First-principles data

Crystal & Symmetry & System & Functional & Remark & Result \\
\hline
rhombohedral Ag$_{5}$Cu$_{2}$ & No. 166 & - & PET-OMat-S (machine-learned potential) & - & isotropic shear modulus μ (Hill approximation) 25.87 GPa; Young's modulus E in the Hill approximation 71.25 GPa; second-order elastic constant C$_{11}$ 143.3 GPa; second-order elastic constant C$_{12}$ 81.56 GPa; second-order elastic constant C$_{13}$ 68.48 GPa; second-order elastic constant C$_{33}$ 147.9 GPa \\
AuSn & P4/mmm & (110) surface, 14.6 Å film & DFT-PBEsol & - & γ$_{surf}$ 0.53 J/m2 \\
chalcopyrite AgAlS2 & I-42d & Pd substituting for Al, 1 in 8 & PBEsol+DMFT & - & largest lasting magnetic moment of any d shell in the paramagnetic regime 0.278 Bohr magnetons; highest instantaneous on-site magnetic moment of the d electrons 0.861 Bohr magnetons \\
cubic ZrCo$_{5}$ & No. 216 & gold replacing cobalt (16-fold site), 1 out of 20 & DFT-r2SCAN & - & substitution energy E$_{sub}$ -0.46 eV \\
orthorhombic Ba$_{2}$CdAsBi & No. 36 & carbon replacing arsenic, 1 out of 6 & DFT (LDA) & doubtful: it includes the strain energy of another functional's geometry & substitution energy E$_{sub}$ 4.77 eV \\
tetragonal LaPd$_{6}$Te$_{2}$(100) surface & No. 107 & 6.2 Å thick film & DFT-HSE06 & - & electron work function 4.23 eV \\
tetragonal SnSi$_{4}$CGe$_{4}$ & No. 119 & - & DFT-r2SCAN & - & lattice parameter a 3.815 angstrom; lattice constant c 27.43 angstrom \\
trigonal CsK$_{2}$At$_{3}$(10$\bar{1}$0) surface & No. 164 & 18.1 Å thick film & DFT-PBEsol & - & γ$_{surf}$ 0.24 J/m2 \\
rhombohedral ordered Mg$_{0.4}$Zn$_{0.6}$Se$_{0.8}$Te$_{0.2}$ & No. 160 & - & DFT-PBEsol & - & incompressibility 53 GPa \\
Mn$_{2}$ZrGe$_{2}$ & - & (100)-cut slab, roughly 8 angstroms thick, using the ordered phase's crystallographic axes & DFT-r2SCAN & - & net magnetic moment μ 1.48 Bohr magnetons per atom \\
tetragonal Al$_{2}$B$_{3}$N$_{5}$ & No. 119 & silicon replacing boron (site 2 of 2), Si doping level: 16.7% & DFT-r2SCAN & - & lattice parameter a 2.791 angstrom; lattice constant c 20.28 angstrom; ⟨d$_{NN}$⟩ (dopant site, 4-fold coordination) 1.760 angstrom; atomic volume change ΔΩ/Ω$_{0}$ 4.454 % \\
cubic La$_{3}$AlO & No. 221 & neutral aluminum vacancy, supercell size: 40 atoms & r2SCAN+SOC & - & near-Fermi-level density of states (DOS, window half-width ≈ 0.4 eV) 0.703 states/eV per atom \\
TiNbMoCo & F-43m & - & DFT-PBEsol & - & calculated VBM–CBM gap 0.00 eV \\
hexagonal TaNb$_{2}$VN$_{4}$ & No. 187 & neutral antisite tantalum on the vanadium sublattice, supercell size: 32 atoms & r2SCAN+rVV10 & - & near-Fermi-level density of states (DOS, window half-width ≈ 0.4 eV) 0.123 states/eV per atom \\
triclinic ordered In$_{0.5}$Ga$_{0.5}$P$_{0.875}$As$_{0.125}$ & No. 1 & neutral phosphorus vacancy (site 3 of 7), supercell size: 32 atoms & AM05 & - & calculated largest E$_{g}$ near the Fermi energy 0.577 eV; calculated E$_{LUMO}$ − E$_{HOMO}$ 0.000 eV \\
orthorhombic Cd$_{3}$Se$_{2}$Te & No. 44 & sulfur replacing selenium, 1 out of 10 & DFT-r2SCAN & - & substitution energy E$_{sub}$ -0.06 eV \\